Computed values

HSE06 gives Mg6Se5O [P31m] (remark: doubtful: it includes the strain energy of another functional's geometry) an excess enthalpy over a mechanical mixture of P63mc MgSe and P63mc MgO of 61.27 meV atom⁻¹.